Computed values

When Mg₄AgAu₂ in R-3m is calculated with r²SCAN, the elastic constant (C11) is 122 GPa, the elastic constant (C12) is 56.0 GPa, the elastic constant (C13) is 41.7 GPa, the elastic constant (C33) is 121 GPa, the elastic constant (C44) is 32.9 GPa and the elastic constant (C14) is -4.1 GPa.
We ran r²SCAN on AuInGa3 in P21/m and found that its width of hyperbolic range is 0.00 eV and its mean interband ε2 from 800 to 2500 nm is 85.
When GeNF in Cmc2₁ is calculated with r2SCAN+rVV10, the electron mass within layers is 0.28 m_e, the electron density of states mass is 0.38 m_e, the effective density of conduction states at 300 K is 5.9e+18 per cm³, the distance to the next conduction band is 1.69 eV, the hole mass is 1.8 m_e and the hole mass within layers is 1.4 m_e.
When TaPd₅Al₄ in P4/mmm is calculated with r²SCAN, the calculated band gap is 0.0 eV.
We ran r2SCAN+rVV10 on Sr2InBiN in P4/mmm and found that its mean Bader basin volume (Sr) is 19.1 Å³, its mean Bader basin volume (In) is 25.9 Å³, its mean Bader basin volume (Bi) is 48.0 Å³ and its mean Bader basin volume (N) is 17.0 Å³.
We ran r²SCAN on RbAuO in I4/mmm and found that its field gradient Vzz (Rb) is 5.89 ×10²¹ V/m², its field gradient's asymmetry (Rb) is 0.79, its quadrupole coupling size (Rb) is 19.0 MHz, its highest NQR line (Rb) is 10.4 MHz, its field gradient Vzz (O) is -11.7 ×10²¹ V/m² and its field gradient's asymmetry (O) is 0.28.
When CaLaRh₂In₄ in Amm2 is calculated with r²SCAN, the nearest neighbours (La–Rh) is 2.69 Å, the nearest neighbours (Rh–In) is 2.74 Å and the nearest neighbours (Ca–Rh) is 2.82 Å.
We ran r²SCAN on BaPtSnSi₂ in I4mm and found that its states at the Fermi level is 0.35 per eV per atom.
We ran r²SCAN on Cr₂PaIO₈ in Cmmm and found that its energy of formation is -2.1 eV per atom.
We ran r²SCAN on Nb2FeSi3 in P63/mmc and found that its states at the Fermi level is 0.34 per eV per atom.
We ran r²SCAN on Ti₃PdZn₂ in P4mm and found that its wavelength (dip in reflectance) is 400 nm and its reflectance (dip in reflectance) is 43 %.
When BaNi₂F₈ in C2 is calculated with r2SCAN+U, the electron density of states mass is 5.4 m_e, the effective density of conduction states at 300 K is 3.2e+20 per cm³, the distance to the next conduction band of its spin is 0.23 eV, the distance to the conduction bottom of the other spin is 1.45 eV, the hole mass is 3.1 m_e and the hole density of states mass is 2.1 m_e.
When YCoSn in Pnma is calculated with r²SCAN, the nearest neighbours (Co–Sn) is 2.65 Å and the nearest neighbours (Y–Co) is 2.98 Å.
We ran r²SCAN on Y₂Ag₃SnS₆ in C2/m and found that its nearest neighbours (Ag–S) is 2.71 Å, its nearest neighbours (Sn–S) is 2.73 Å and its nearest neighbours (Y–S) is 2.73 Å.
We ran r²SCAN on Sr₂AuAl in P2₁/m and found that its field gradient Vzz (Al) is 1.08 ×10²¹ V/m², its field gradient's asymmetry (Al) is 0.13, its quadrupole coupling size (Al) is 3.84 MHz and its highest NQR line (Al) is 1.15 MHz.
When LaMg₃Ga₂ in Immm is calculated with r²SCAN, the electrons outside the atoms per formula unit is 0.05.